DFT results

With LDA, we obtain for a sheet of Ga2SeS a lowest optical phonon at the zone centre (negative if imaginary) of 60.98 cm⁻¹.

With PBEsol, we obtain for AgAlS2 (P3m1) (+2% uniaxial strain along [1-100], other dimensions held) a static permittivity of 22.6.

With r²SCAN, we obtain for Ta3Ge2Si4 (Fmm2) a density of states within about 0.2 eV of the Fermi level of 0.253 states/eV per atom.

With LAK, we obtain for MgSiPAs (R3m) (+3% biaxial strain in the (0001) plane, other dimensions held) a density of states within about 0.2 eV of the Fermi level of 0.150 states/eV per atom, a mean Fermi velocity of 2.681 10⁵ m/s and a mean in-plane stress, positive in tension of 3.781 GPa.

With RPBE, we obtain for Sr2CuWSe6 (Fm-3m) a density of states within about 0.2 eV of the Fermi level of 0.656 states/eV per atom.

Calculations on B2NP (R3m) with LAK yield a hole mass (harmonic mean over directions) of 0.280 m_e.

With r²SCAN+D3(BJ)-ATM, we obtain for Ta2SbAsS10 (Pm) (under an applied pressure of 10 GPa) a density of states within about 0.4 eV of the Fermi level of 0.259 states/eV per atom.

Calculations on ScAlO3 (R32) (+2% biaxial strain in the (0001) plane, other dimensions held) with PET-OMAD-S+D3(BJ) (machine-learned potential) yield an energy relative to the unstrained cell of 12.74 meV/atom and a mean in-plane stress, positive in tension of 9.987 GPa.

Calculations on FeCo2NiB2 (Fmm2) (biaxial ε_∥ = -1%, (100) plane) with PBEsol yield a longest distance from B to its first shell of neighbours of 2.117 Å and a strain normal to the (100) plane of 1.075 %.

Calculations on SiC (P-6m2) with AM05 yield a density of states within about 0.2 eV of the Fermi level of 0.280 states/eV per atom, a mean Fermi velocity of 10.94 10⁵ m/s and an energy relative to the Pm structure of 411.1 meV/atom.

Calculations on AuBi3 (Pm-3m) with SevenNet-0 (machine-learned potential) yield an energy relative to the Fm-3m structure of 3.41 meV/atom.

With PBEsol, we obtain for NiSnO3 (R3c) a largest spin moment on one atom of 1.387 μB.